When In2GeBi2 (C2/m) (on the lattice of In2SnBi2) is calculated with LDA, the theoretical band gap is 0.0 eV.
We ran evGW@r²SCAN on SrCaNCl (#160) and found that its theoretical band gap is 4.0 eV.
When FeCoNi₂ (#123) (-1% biaxial strain in the (001) plane) is calculated with LDA, the theoretical band gap is 0.0 eV.
We ran optB88-vdW on ZrIrCuIn (#216) and found that its theoretical band gap is 0.0 eV.
We ran HSE on ordered In₀.₅Al₀.₅N (#160) and found that its theoretical band gap is 1.9 eV. When In0.5Al0.5N (alloy, wurtzite, P63mc) is measured, the optical gap is 2.56 eV (film, sputtered on sapphire, degenerate n-type 10^20-10^21 cm-3, Burstein-Moss shifted).
We ran r²SCAN+D3(BJ)-ATM on ScAuF₄ (#123) and found that its theoretical band gap is 1.3 eV.
We ran HSE on PbAt2 (P63mc) (-1.2% uniaxial strain along [11-20]) and found that its theoretical band gap is 2.1 eV.
When La₃YS₆ (#156) is calculated with r²SCAN50, the theoretical band gap is 5.5 eV.